First-principles data

| formula | system | method | remark | result |
|---|---|---|---|---|
| the reaction Ir(CH2CHCH2)3* → Ir(CH2CHCH2)2(CH2CHCH)* + H* on Ir(100) | - | harmonic transition-state theory on RPBE//rev-vdW-DF2 | - | log10(kf/s⁻¹) at 200 °C 9.0; log10(kf/s⁻¹) at 300 °C 9.8; log10(kf/s⁻¹) at 400 °C 10.4; log10 of the reverse rate coefficient in s⁻¹ per surface site at 300 °C, for unit coverages of the reacting species -14.0; log10 γ at 300 °C, γ = reaction probability per gas-surface collision -6.3 |
| reaction Hf(NH2)CpCl2* → HfCp(NH)Cl2* + H* on Hf/N-terminated HfN(100) | - | harmonic transition-state theory on RPBE//rev-vdW-DF2 | the barrier may be too low, as DFT didn't follow the whole path | log10(kf/s⁻¹) at 200 °C 4.5; log10(kf/s⁻¹) at 300 °C 6.1; log10(kf/s⁻¹) at 400 °C 7.2; log10 of the reverse rate coefficient in s⁻¹ per surface site at 300 °C, for unit coverages of the reacting species 2.1 |
| loss of one H atom from adsorbed HCOOH to the Mo(321) surface, leaving HCOO* and H*, at a C6H6 precoverage of 1.2 per nm² | simulation cell of 1.67 nm² in the surface plane | harmonic transition-state theory on optB88-vdW//rev-vdW-DF2 | the same calculation in rev-vdW-DF2 missed its lab check on clean surfaces' barriers | log10(kf/s⁻¹) at 200 °C 8.6; log10(kf/s⁻¹) at 300 °C 9.3; log10(kf/s⁻¹) at 400 °C 9.8; log10 of the reverse rate coefficient in s⁻¹ per surface site at 300 °C, for unit coverages of the reacting species -5.2 |
| the reaction Ru(acac)2(CO)2* + O* → Ru(CH3C(O)CHC(CH2)O)(acac)(CO)2* + OH* on Ru(0001) precovered with 5.0 O per nm² | 1.59 nm² cell, acac: acetylacetonate | harmonic transition-state theory on optB88-vdW//rev-vdW-DF2 | the same calculation in rev-vdW-DF2 missed its lab check on clean surfaces' barriers; may be too fast, as any rise to the separated fragments isn't counted | 200 °C forward rate constant per site at unit coverages, log10(k/s⁻¹) 4.1; 300 °C forward rate constant per site at unit coverages, log10(k/s⁻¹) 5.7; 400 °C forward rate constant per site at unit coverages, log10(k/s⁻¹) 6.8 |
| reaction Rh(acac)(cod)* → Rh(cyclo[CH2CH2CHCHCH2CHCHCH])(acac)* + H* on Rh(211) precovered with 11.2 H per nm² | 1.78 nm² cell, acac: acetylacetonate, cod: 1,5-cyclooctadiene | harmonic transition-state theory on rev-vdW-DF2 | this method missed its lab check on clean surfaces' barriers; may be too fast, as any rise to the separated fragments isn't counted | log10(kf/s⁻¹) at 200 °C 3.5; log10(kf/s⁻¹) at 300 °C 5.2; log10(kf/s⁻¹) at 400 °C 6.3 |
| surface reaction CH3CH2CHC* → CH3CHCHC* + H* over η2-CuAl(001) (Al/Cu termination, b < c < a setting) | - | harmonic transition-state theory on r2SCAN+rVV10//rev-vdW-DF2 | the same calculation in rev-vdW-DF2 missed its lab check on barriers | log10(kf/s⁻¹) at 200 °C 1.1; log10(kf/s⁻¹) at 300 °C 3.1; log10(kf/s⁻¹) at 400 °C 4.5; log10 of the reverse rate coefficient in s⁻¹ per surface site at 300 °C, for unit coverages of the reacting species 4.2 |
| the reaction TiCl4* + SiI3* → TiCl3* + SiClI3* on Si-terminated C49-TiSi2(021) (axes a < c < b) | - | harmonic transition-state theory on rev-vdW-DF2 | this method missed its lab check on barriers; the surface itself rearranges; an adsorbate has partly split; close to its periodic image, so may depend on the cell's size; DFT didn't follow the whole path | 200 °C forward rate constant per site at unit coverages, log10(k/s⁻¹) 7.3; 300 °C forward rate constant per site at unit coverages, log10(k/s⁻¹) 8.1; 400 °C forward rate constant per site at unit coverages, log10(k/s⁻¹) 8.8 |
| loss of one H atom from adsorbed COH to the Pt(111) surface, leaving CO* and H* | - | harmonic transition-state theory on optB88-vdW//rev-vdW-DF2 | the same calculation in rev-vdW-DF2 missed its lab check on barriers | log10(kf/s⁻¹) at 200 °C 3.9; log10(kf/s⁻¹) at 300 °C 5.5; log10(kf/s⁻¹) at 400 °C 6.6; log10 of the reverse rate coefficient in s⁻¹ per surface site at 300 °C, for unit coverages of the reacting species -0.1 |
| the reaction TiO(CH3CH(CH3)O)3* → Ti(CH3CH(CH3)O)3* + O* on N/Ti-terminated TiN(100) | - | harmonic transition-state theory on optB88-vdW//rev-vdW-DF2 | the same calculation in rev-vdW-DF2 missed its lab check on barriers | log10(kf/s⁻¹) at 200 °C -12.7; log10(kf/s⁻¹) at 300 °C -8.0; log10(kf/s⁻¹) at 400 °C -4.7 |
| CH3N* → CH3* + N*, Al/Cu-terminated θ-CuAl2(101) | - | harmonic transition-state theory on r2SCAN+rVV10//rev-vdW-DF2 | the same calculation in rev-vdW-DF2 missed its lab check on barriers | log10(kf/s⁻¹) at 200 °C -7.5; log10(kf/s⁻¹) at 300 °C -3.8; log10(kf/s⁻¹) at 400 °C -1.2 |
| elementary step AlH(CH3)2Cl* → AlH(CH3)2* + Cl* at the Al/Ru-terminated (110) surface of RuAl | - | harmonic transition-state theory on optB88-vdW//rev-vdW-DF2 | the same calculation in rev-vdW-DF2 missed its lab check on barriers; the saddle is mainly another motion than the bond's breaking; further bonds break past the saddle | log10(kf/s⁻¹) at 200 °C 13.0; log10(kf/s⁻¹) at 300 °C 13.1; log10(kf/s⁻¹) at 400 °C 13.1; log10 of the reverse rate coefficient in s⁻¹ per surface site at 300 °C, for unit coverages of the reacting species 8.6 |
| reaction Ni(EtCp)2* → Ni(EtCp)* + (EtCp)* on Ni/Si-terminated NiSi(111) precovered with 3.9 CH3 per nm² | simulation cell of 1.54 nm² in the surface plane | harmonic transition-state theory on rev-vdW-DF2 | this method missed its lab check on clean surfaces' barriers; a lower path may have been missed; DFT didn't follow the whole path; may be too fast, as any rise to the separated fragments isn't counted | log10(kf/s⁻¹) at 200 °C 0.1; log10(kf/s⁻¹) at 300 °C 2.3; log10(kf/s⁻¹) at 400 °C 3.9 |
| reaction CN* → C* + N* on Si-terminated HfSi(210) (axes b < c < a) | - | harmonic transition-state theory on optB88-vdW//rev-vdW-DF2 | the same calculation in rev-vdW-DF2 missed its lab check on barriers; the surface itself rearranges | log10(kf/s⁻¹) at 200 °C 6.1; log10(kf/s⁻¹) at 300 °C 7.3; log10(kf/s⁻¹) at 400 °C 8.2; log10 of the reverse rate coefficient in s⁻¹ per surface site at 300 °C, for unit coverages of the reacting species 4.3 |
| adsorbed SiH3CH3 → adsorbed SiH2CH3 + adsorbed H on Co/Si-terminated CoSi(100) bearing 2.6 acac ligands per nm² | 1.56 nm² cell, acac: acetylacetonate | harmonic transition-state theory on rev-vdW-DF2 | this method missed its lab check on clean surfaces' barriers | log10(kf/s⁻¹) at 200 °C 9.3; log10(kf/s⁻¹) at 300 °C 9.6; log10(kf/s⁻¹) at 400 °C 9.8 |
| SiH3Cl* dissociation to SiH2Cl* + H* on the (111) face of Si-terminated CoSi2 carrying 0.7 diisopropyl-diazabutadiene per nm² | 1.49 nm² cell, iPr-dad: 1,4-diisopropyl-1,4-diazabutadiene | harmonic transition-state theory on RPBE//rev-vdW-DF2 | the saddle is mainly another motion than the bond's breaking; DFT didn't follow the whole path; the reactant is unbound in this method, so this means little | log10(kf/s⁻¹) at 200 °C 8.2; log10(kf/s⁻¹) at 300 °C 8.9; log10(kf/s⁻¹) at 400 °C 9.3 |
| reaction AlCl2* + NiCl2* → AlCl3* + NiCl* on the Al-terminated NiAl(100) surface | - | harmonic transition-state theory on optB88-vdW//rev-vdW-DF2 | the same calculation in rev-vdW-DF2 missed its lab check on barriers; the saddle has no imaginary mode on a rigid slab; the saddle is only one stage's, and another may be higher; DFT didn't follow the whole path | 200 °C forward rate constant per site at unit coverages, log10(k/s⁻¹) 9.5; 300 °C forward rate constant per site at unit coverages, log10(k/s⁻¹) 10.1; 400 °C forward rate constant per site at unit coverages, log10(k/s⁻¹) 10.5; log10 of the reverse rate coefficient in s⁻¹ per surface site at 300 °C, for unit coverages of the reacting species 8.6 |
| HCl(ad) → Cl(ad) + H(ad) on the Si-terminated NbSi2(10-12) slab pre-dosed with 3.9 SiCl per nm² | simulation cell of 1.53 nm² in the surface plane | harmonic transition-state theory on optB88-vdW//rev-vdW-DF2 | the same calculation in rev-vdW-DF2 missed its lab check on clean surfaces' barriers | log10(kf/s⁻¹) at 200 °C 9.5; log10(kf/s⁻¹) at 300 °C 9.9; log10(kf/s⁻¹) at 400 °C 10.1; log10 of the reverse rate coefficient in s⁻¹ per surface site at 300 °C, for unit coverages of the reacting species 4.4; common logarithm of the reaction probability per surface collision from the gas phase at 300 °C, layer blocking not included -1.5 |
| reaction TiI4* → TiI3* + I* on Al-terminated γ-TiAl(110) precovered with 8.8 H per nm² | simulation cell of 1.37 nm² in the surface plane | harmonic transition-state theory on rev-vdW-DF2 | this method missed its lab check on clean surfaces' barriers; may be too fast, as any rise to the separated fragments isn't counted; DFT didn't follow the whole path | log10(kf/s⁻¹) at 200 °C 10.0; log10(kf/s⁻¹) at 300 °C 10.4; log10(kf/s⁻¹) at 400 °C 10.7; common logarithm of the reaction probability per surface collision from the gas phase at 300 °C, layer blocking not included 0.0 |
| surface reaction Co(tmeda)Cl2(a) + Al(a) → Co(tmeda)Cl(a) + AlCl(a) on a Co(0001) slab | tmeda: tetramethylethylenediamine | harmonic transition-state theory on optB88-vdW//rev-vdW-DF2 | the same calculation in rev-vdW-DF2 missed its lab check on barriers; a bond is so stretched that an adsorbate may be little more than its pieces; only an estimate, as no saddle converged | 200 °C forward rate constant per site at unit coverages, log10(k/s⁻¹) 13.0; 300 °C forward rate constant per site at unit coverages, log10(k/s⁻¹) 13.0; 400 °C forward rate constant per site at unit coverages, log10(k/s⁻¹) 13.1 |
| reaction CO* → C* + O* on Ru/Si-terminated CsCl-type RuSi(110) precovered with 6.2 CO per nm² | simulation cell of 0.97 nm² in the surface plane | harmonic transition-state theory on RPBE//rev-vdW-DF2 | the surface itself rearranges | log10(kf/s⁻¹) at 200 °C -14.5; log10(kf/s⁻¹) at 300 °C -9.8; log10(kf/s⁻¹) at 400 °C -6.5; log10 of the reverse rate coefficient in s⁻¹ per surface site at 300 °C, for unit coverages of the reacting species -2.5; common logarithm of the reaction probability per surface collision from the gas phase at 300 °C, layer blocking not included -19.7 |
| H loss from adsorbed Mo(NH3)(PF3)5 to give Mo(NH2)(PF3)5* and H* on β-Mo2N(001) with Mo/N termination | - | harmonic transition-state theory on RPBE//rev-vdW-DF2 | - | log10(kf/s⁻¹) at 200 °C 3.8; log10(kf/s⁻¹) at 300 °C 5.3; log10(kf/s⁻¹) at 400 °C 6.3; log10 of the reverse rate coefficient in s⁻¹ per surface site at 300 °C, for unit coverages of the reacting species 1.3 |
| Al(C2H5)3* → Al(C2H5)2* + C2H5* on Al-terminated Al3Ta(110) with 5.0 C2H5 nm⁻² preadsorbed | simulation cell of 1.4 nm² in the surface plane | harmonic transition-state theory on r2SCAN+rVV10//rev-vdW-DF2 | the same calculation in rev-vdW-DF2 missed its lab check on clean surfaces' barriers; it may split as it lands; the layer rearranges into a higher form than its reference, and a lower one may exist; no saddle, and the path may rise further; may be too fast, as any rise to the separated fragments isn't counted | log10(kf/s⁻¹) at 200 °C -8.8; log10(kf/s⁻¹) at 300 °C -5.8; log10(kf/s⁻¹) at 400 °C -3.7 |
| H2* → 2 H* on the (110) facet of Mo3Si, Si-terminated and precovered with 8.9 Si per nm² | simulation cell of 1.35 nm² in the surface plane | harmonic transition-state theory on RPBE//rev-vdW-DF2 | DFT didn't follow the whole path | log10(kf/s⁻¹) at 200 °C 5.9; log10(kf/s⁻¹) at 300 °C 6.8; log10(kf/s⁻¹) at 400 °C 7.5; log10 of the reverse rate coefficient in s⁻¹ per surface site at 300 °C, for unit coverages of the reacting species 3.9; log10 γ at 300 °C, γ = reaction probability per gas-surface collision -5.6 |
| MoI4(ads) → MoI3(ads) + I(ads) on tetragonal MoSi2(112) (Si termination, Si precoverage 16.9 nm⁻²) | simulation cell of 1.24 nm² in the surface plane | harmonic transition-state theory on optB88-vdW//rev-vdW-DF2 | the same calculation in rev-vdW-DF2 missed its lab check on clean surfaces' barriers; the surface itself rearranges; the layer rearranges into a lower form than its reference; the layer has a lower arrangement that the search missed; counts from the reactant's rearranged layer; may be too fast, as any rise to the separated fragments isn't counted | log10(kf/s⁻¹) at 200 °C 10.3; log10(kf/s⁻¹) at 300 °C 10.7; log10(kf/s⁻¹) at 400 °C 11.0 |